With r²SCAN+SOC, we obtain for a gallium dopant on a silicon site (Ga_Si) in Ti₂SiGe₃ in C222 (1 of 6 replaced) a density of states within about 0.4 eV of the Fermi level of 0.383 states/eV per atom. Calculations on Sb substituting for Si in Co2AlSi2 in P-3m1 (1 in 18) with vdW-DF3-opt1 yield a density of states within about 0.4 eV of the Fermi level of 0.308 states/eV per atom. With SG4, we obtain for Pd₃Ge₄ in C2/m a density of states within about 0.4 eV of the Fermi level of 0.371 states/eV per atom. With optB88-vdW, we obtain for a nitrogen dopant on a carbon site (N_C) (site 2 of 2) in Al₂Ti₅C₃ in R-3m (doped with 11.1% nitrogen) a density of states within about 0.4 eV of the Fermi level of 0.361 states/eV per atom. With hybrid DFT (HSE06), we obtain for a neutral rhodium-site vacancy (V_Rh) (site 2 of 3) in BiRh₄Sr₂Sb₃ in C222 (30-atom supercell) a density of states within about 0.4 eV of the Fermi level of 0.513 states/eV per atom. Calculations on Cr substituting for Nb (5-fold site) in gamma-Nb4N3 in I4/mmm (1 in 20) with hybrid DFT (HSE06) yield a density of states within about 0.4 eV of the Fermi level of 0.294 states/eV per atom, a spin polarisation near the Fermi level of -3.47 %, a net spin moment of the cell of 2.358 μB and a largest spin moment on one atom of 2.695 μB. Calculations on W substituting for Ti in Ti2ZnN in P63/mmc (1 in 16) with DFT (r2SCAN) yield a density of states within about 0.4 eV of the Fermi level of 0.490 states/eV per atom. With optB86b-vdW, we obtain for a neutral cobalt-site vacancy (V_Co) in filled skutterudite SnCo₄Sb₁₂ (34-atom supercell) a density of states within about 0.4 eV of the Fermi level of 0.425 states/eV per atom. With mBEEF, we obtain for AlCu₅Pt₆ in C2/m a density of states within about 0.4 eV of the Fermi level of 0.621 states/eV per atom. With SOGGA11, we obtain for a chlorine dopant on a sulfur site (Cl_S) in Y₂SiS in I4₁/amd (doped with 6.25% chlorine) a density of states within about 0.4 eV of the Fermi level of 0.218 states/eV per atom. With DFT (r2SCAN), we obtain for GaAlMg₂Ba₂ in Imma a density of states within about 0.4 eV of the Fermi level of 0.688 states/eV per atom and an energy of mixing from BaMgGa and BaMgAl in the P4/nmm structure of 1.321 meV/atom. Calculations on a chromium dopant on a vanadium site (Cr_V) in VBa₂S₄ in P2₁/m (1 of 4 replaced) with hybrid DFT (HSE06) yield a density of states within about 0.4 eV of the Fermi level of 0.001 states/eV per atom, a net spin moment of the cell of 5 μB and a largest spin moment on one atom of 2.015 μB.